Simulation summary

Al(111) (clean surface), Ti atom (bonded to 4 N, and to 2 Al of the surface) of intact adsorbed Ti(NMe2)4, θ = 0.91 nm⁻²
functional: RPBE ΔSCF on r²SCAN+rVV10 geometries
remark: not checked against measurements; partly dissociated, with a bond stretched by over 18%; less sure for a transition metal in a compound
core-level Ti 2p3/2 binding-energy shift (relative to Ti bonded to 4 N in gaseous Ti(NMe2)4, after adding the adsorbate-free surface's work function): -1.31 eV

ionization equilibrium [Au(C<sub>3</sub>H<sub>3</sub>O<sub>4</sub>)(OH)(H<sub>2</sub>O)<sub>2</sub>]⁺ ⇌ H⁺ + [Au(C<sub>3</sub>H<sub>2</sub>O<sub>4</sub>)(OH)(H<sub>2</sub>O)] + H<sub>2</sub>O in aqueous media, ligand, in any protonation state: malonate
functional: ωB97M-V/SMD//B3LYP-D4 with 12 explicit outer waters
remark: this method missed its lab check; the method's mean absolute error on like measurements is 1.6 log units
acid ionization constant (pK_a) at 25 °C: 1.2
ΔG° of reaction at 25 °C: 6.6 kJ mol⁻¹

free-standing (010) slab of polar orthorhombic (Pca21) Hf<sub>0.5</sub>Zr<sub>0.5</sub>O<sub>2</sub> with 6 cation layers, polar c axis, alternating Hf/Zr planes, 2 × (O → 2 F) per 27 Å² surface cell on each side
functional: r²SCAN+rVV10
remark: not checked against measurements; the bare film is only metastable; it may have no barrier to the lower form; only metastable
reaction energy ΔE<sub>r</sub> of the pristine film with HF, releasing H<sub>2</sub>O, per O replaced by 2 F (negative if favourable): -2.718 eV
ΔIP vs. bare film (bulk VBM reference, mean of both surfaces): 0.04 eV

perovskite BaTiO3 with 1 Bi for Ba and 1 Na for Ba in 8 formula units, lowest arrangement found, stress-free, space group Cm
functional: r²SCAN+rVV10
remark: not checked against measurements; functionals give different space groups
calculated VBM–CBM gap: 2.21 eV

amorphous gallium-zinc oxide (5:1 Ga:Zn), O atom (bonded to 2 Ga and 1 Zn; 3.99 Å from the defect) at interstitial H (charge +1; as a hydroxyl; nearest metals Ga at 2.3 Å, Ga at 2.4 Å, Ga at 2.6 Å, Zn at 2.6 Å and Ga at 3.1 Å)
functional: r2SCAN
remark: such values missed their lab check; a learned potential made the glass
oxygen-17 quadrupolar coupling C_Q: 5.67 MHz
η<sub>Q</sub>: 0.50

rutile titania [P4<sub>2</sub>/mnm], defect pair of gallium substituting for titanium and hydrogen at an interstitial site, charge -1, spin 1/2, about C1 symmetry, nucleus: Ga with 6 O at 1.94 to 2.03 Å, part of the defect, 3.5 Å from the atom with the most spin
functional: r²SCAN on HSE06 geometries
e²qQ/h for ⁶⁹Ga: -9.44 MHz
net spin within the atom's Voronoi cell: 0.000 electrons

BTO [P4mm], tetragonal perovskite, uniaxial tension along [111], other stresses relaxed
functional: r2SCAN
remark: in r2SCAN the structure is unstable, or nearly so, even before it's strained; the structure may change to another form before the highest stress
true stress at 8.4% tensile strain: 11.8 GPa
true stress at 8.8% tensile strain: 11.9 GPa
true stress at 10% tensile strain: 12.4 GPa
true stress at 11.2% tensile strain: 12.6 GPa
true stress at 11.9% tensile strain: 12.8 GPa
true stress at 12.5% tensile strain: 12.7 GPa

uncovered, distorted (100) face of TaN in its cubic phase, W atom (bonded to 6 F, and to N and Ta of the surface) of intact adsorbed WF6, θ = 0.65 nm⁻²
functional: RPBE ΔSCF on r²SCAN+rVV10 geometries
remark: not checked against measurements; the thin slab distorts; the surface is metastable, as it has a lower form; a lower magnetic state wasn't used; the slab is probably too thin, so it may be 0.4 eV off; a bond of the surface opens; less sure for a transition metal in a compound
work-function-corrected W 4f7/2 binding energy shift vs. W with 6 bonded F neighbours in WF<sub>6</sub> vapour (Φ of the adsorbate-free surface added): -8.62 eV

tetragonal P42/nmc Hf<sub>0.5</sub>Zr<sub>0.5</sub>O<sub>2</sub> with Ba substituting 6.25% of the cation sites and charge-compensating vacancies on 3.12% of the O sites, film constrained in plane to the (001) net of the polar phase, biaxially strained by 0%, own lowest-energy orientation, alloy modeled by one Hf<sub>15</sub>Zr<sub>15</sub>Ba<sub>2</sub>O<sub>62</sub> SQS
functional: PBEsol
remark: not checked against measurements; the tetragonal cell is distorted, and is tetragonal only on average
ε<sub>∞</sub> (mean): 5.24

A-lanthana, zinc substituting for lanthanum, charge +1, spin 1, about Cs symmetry, nucleus: O with 1 Zn at 2.00 Å and 3 La at 2.45 to 2.63 Å, 3.1 Å from the atom with the most spin
functional: PBEsol on HSE06 geometries
remark: a lower, rearranged state exists
isotropic hyperfine interaction with the oxygen-17 nucleus: -3.42 MHz
axial component of the ¹⁷O hyperfine tensor, (A∥ − A<sub>iso</sub>)/2: -5.67 MHz
C<sub>Q</sub>(¹⁷O): -2.15 MHz
net spin within the atom's Voronoi cell: 0.150 electrons

ordered In<sub>0.25</sub>Al<sub>0.75</sub>As [P-43m], phosphorus substituting for indium, alloy with ordered site occupancies
functional: r2SCAN
r<sub>min</sub>(P–As), charge state q = +2: 2.39 Å
displacement of P from the lattice site in charge state +2: 0.03 Å
r<sub>min</sub>(P–As), charge state q = 0: 2.53 Å
displacement of P from the lattice site in charge state 0: 0.01 Å
r<sub>min</sub>(P–As), charge state q = -1: 2.42 Å
displacement of P from the lattice site in charge state -1: 1.13 Å

polar orthorhombic (Pca21) HfO2 with N on 3.12% of the anion sites and compensating vacancies on 1.56% of the O sites, (111) film at 0% biaxial strain, Hf32O61N2 cell, uniform polarization reversal with the polar and spacer layers swapping roles
functional: HSE06 on r²SCAN+rVV10 geometries
remark: not checked against measurements; another path to the same state is lower
ferroelectric switching energy barrier: 81.7 meV per formula unit

HfF<sub>4</sub> (100) surface, ligand transfer F* + BCl3 → Cl* + BFCl2, which hands Cl to a top Hf atom (originally bonded to 6 F), 1.52 nm² slab cell
functional: RPBE//r²SCAN+rVV10
remark: r2SCAN+rVV10 missed its lab check on barriers; a more strongly bound state lies off this path
highest overall barrier between any state and a later state, with the desorption step counted: 0.68 eV

2H-MoSe<sub>2</sub> (P63/mmc) substitutionally doped with carbon to 6.7×10²⁰ cm⁻³ (2.08% of the selenium sites), ordered uncharged dopants in a bulk layered crystal, r2SCAN+rVV10-optimized lattice of the undoped material, spin-orbit effects ignored
functional: TASK on r²SCAN+rVV10 geometries
remark: not checked against measurements; one dopant per cell can't show mixed charge states
number of itinerant carriers in the host bands per dopant: 0.00

amorphous indium-zinc oxide (1:2 In:Zn), Zn atom (bonded to 4 O; 3.60 Å from the defect) at an O vacancy with two H 4.1 and 4.2 Å away (charge 0; as two H on metals; the missing O was bonded to 4 In; the metals nearest to the vacant site are In at 2.3 Å, In at 2.6 Å, In at 2.6 Å, In at 2.8 Å and Zn at 3.0 Å)
functional: r2SCAN
remark: such values missed their lab check; a learned potential made the glass
zinc-67 quadrupolar coupling C_Q: 33.4 MHz
η<sub>Q</sub>: 0.57

(111) superlattice composed of the perovskites SrTiO<sub>3</sub> and BaZrO<sub>3</sub>, superlattice of 1 and 1 alternating cation planes, stress-free, P1, pseudocubic a ≤ b ≤ c, clamped single domain at 0 K
functional: LDA
remark: the same calculation in r2SCAN+rVV10 missed its lab check; a very soft mode makes the permittivity uncertain normal to the layers; its symmetry isn't settled; omits the quantum motion that keeps real SrTiO3 non-polar
mean zero-frequency dielectric permittivity ε(0): 127
static permittivity ε<sub>⊥</sub> perpendicular to the layers: 123
static k-value in the a direction: 145
b-axis static dielectric constant: 173
total (ionic + electronic) dielectric constant in the c direction: 63.0

Zn-Ti co-doped wurtzite GaN with 16.7% Zn and 16.7% Ti on the cation sites, (0001) film, -2% biaxial strain, Ga<sub>32</sub>Zn<sub>8</sub>Ti<sub>8</sub>N<sub>48</sub> SQS cell, homogeneous polarization switching via the h-BN-like structure
functional: HSE06 on r²SCAN+rVV10 geometries
calculated VBM–CBM gap (at the transition state): 2.41 eV

α-cristobalite SiO2(101) with 4.9 F per nm², ligand transfer F* + Ga(NMe2)3 → NMe2* + GaF(NMe2)2, which hands NMe2 to a top Si atom (originally bonded to 3 O and 1 F), 1.63 nm² cell
functional: ωB97M-V//r²SCAN+rVV10
remark: not checked against measurements
adsorption energy before reaction (negative if bound): -0.72 eV
reaction energy at infinite separation of both reactants and products: -0.10 eV
reaction energy before product desorption, relative to the separated reactants: -0.81 eV
ΔE<sub>des</sub> of the gaseous product: 0.71 eV

the reaction HCl* → Cl* + H* on Si-terminated CoSi2(111) precovered with 5.4 N per nm², 1.12 nm² cell
functional: RPBE//rev-vdW-DF2
remark: not checked against measurements; the surface itself rearranges; the layer rearranges into a lower form than its reference; an adsorbed state may be short-lived; only a state on top of the layer, and a chemisorbed one may have been missed; may include a further rebuilding of the surface; the layer is metastable
reaction energy with each species adsorbed separately: -0.81 eV

monoclinic hafnia [P2<sub>1</sub>/c], defect pair of magnesium substituting for hafnium and tungsten substituting for hafnium, charge -1, spin 1/2, about C1 symmetry, nucleus: Hf with 7 O at 2.04 to 2.24 Å, 3.48 Å from the atom with the most spin
functional: r²SCAN on HSE06 geometries
remark: hardly checked against measurements for such a metal; the isotropic part lacks core polarization
A<sub>iso</sub>(¹⁷⁷Hf): 6.93 MHz
dipolar ¹⁷⁷Hf hyperfine coupling constant T (A∥ = a<sub>iso</sub> + 2T): 0.21 MHz

reaction Ni(iPr-amd)2(g) + Al(CH3)3(g) → NiAl(s) + 2 CH3CH(CH3)NC(CH3)NC(CH3)CH3(g) + 3/2 C2H4(g) + 5/2 H2(g), iPr-amd: N,N'-diisopropylacetamidinate
functional: ωB97M-V with measured sublimation enthalpies and rev-vdW-DF2's formation energy of the solid
remark: this method missed its lab check
enthalpy change of the reaction at 298 K: 0.88 eV

otherwise H-covered diamond(001)-2×1, reaction BH2* → BH* + H* (decomposition of an adsorbed fragment; the group's H moves to a surface C atom that is bonded to its site) at the two atoms of one dimer (C-BH2 and bare C), 1.01 nm² cell
functional: ωB97M-V//r²SCAN+rVV10 with a CCSD(T) cluster correction
remark: not checked against measurements; other bonds change too; the surface rearranged as it relaxed
reaction energy: 0.12 eV

corundum-type gallium(III) oxide, rhodium substituting for gallium
functional: DD-RSH-CAM
remark: a further charge may be stable
lowest stable defect charge state: -1 e

BN [F-43m], interstitial Pt
functional: r²SCAN with HSE06 band edges
remark: a lower state may be missing; the guest may have taken a host atom's site; a further charge may be stable
lowest stable defect charge state: -1 e